Calculated properties

compound & space group & case & theory & remark & result \\
\hline
Be1 Fe2 & #140 & - & r2SCAN & - & ρ$_{calc}$ 6.55 g/cm³; signed distance to the hull of all other phases (positive above) 57 meV atom⁻¹; E$_{coh}$ per atom 4.44 eV per atom; density of states at the Fermi energy 0.50 per eV per atom \\
C2 Nd28 O41 & #143 & neutral Nd vacancy, Nd-rich & r2SCAN & - & defect formation energy 6.20 eV \\
MgAl3C2N & P63/mmc & - & HSE06 & - & computed lowest direct bandgap 3.29 eV \\
(10$\bar{1}$0)-oriented B6 Hf1 Ta1 Y1 surface & #187 & - & r2SCAN & - & surface energy σ 2.76 J m⁻² \\
O8 V2 Zn3 & #212 & - & r2SCAN+U, with faces that a learned potential relaxed and DFT didn't & - & E$_{f}$ (5 nm NP, from slabs relaxed by MLIP, not DFT) -2.002 eV per atom \\
Be3 Mg1 Te4 & #121 & - & r2SCAN+rVV10 & - & ρ$_{calc}$ 4.68 g/cm³; signed distance to the hull of all other phases (positive above) 49 meV atom⁻¹; E$_{coh}$ per atom 3.49 eV per atom \\
Co8 Se18 Ta1 & #166 & - & r2SCAN+rVV10 & - & E$_{exf}$ per unit area 26.3 meV/Å^2; exfoliation energy excluding the vdW contribution 7.6 meV/Å^2 \\
Cu2 Ni1 Sc1 & #59 & - & r2SCAN & - & current spin polarization P (majority minus minority) 0.00 %; minimum plasma frequency over all directions 3.81 eV; max. eigenvalue of the ω$_{p}$ tensor 4.99 eV; resistivity scaling figure of merit ρ$_{0}$ × λ 13.1 10⁻¹⁶ Ω m²; resistivity × electron MFP, best axis 11.6 10⁻¹⁶ Ω m²; product of bulk resistivity and mean free path along the least favourable axis 16.3 10⁻¹⁶ Ω m² \\
Cu1 Ga2 In4 Rh5 & #59 & - & r2SCAN+rVV10 & - & atomic volume 15.4 Å³/atom \\
Ni1 Pt3 W2 & #11 & - & r2SCAN & - & B$_{0}$ 301 GPa \\
Gd3 Mg2 N1 O11 Si3 & #82 & - & r2SCAN & the magnetic order is undecided & highest magnetic moment on any atom 6.88 Bohr magnetons; saturation magnetization 0.00 T; ferromagnetic stabilization energy relative to the lowest competing magnetic order -1 meV per magnetic atom \\
Ag2 Cd1 Ge1 Se1 Te3 & #8 & - & the study of doping limits (r2SCAN+rVV10, against HSE06's band edges) & - & n-type doping limit below the conduction band minimum 0.23 eV; VBM-referenced Fermi energy at the hole-doping limit 0.07 eV \\